Calculated properties

## amorphous HfO$_2$ surface with an OH density of 6.7 nm⁻², reaction O-H* + Hf(NEtMe)4 → O-Hf(NEtMe)3* + HNEtMe (Hf(NEtMe)4 = tetrakis(ethylmethylamido)hafnium) at a full inhibitor layer of ethanol (bound by EtOH + OH* → C2H5O* + H2O; 5.9 per nm²), less one molecule per cell,, lateral cell area: 1.19 nm²
HSE06-D3(BJ)//r2SCAN+rVV10 results
remark: not checked against measurements; crowded by its periodic images; one patch of a glass that a learned potential made
activation barrier from the adsorbed state: 2.36 eV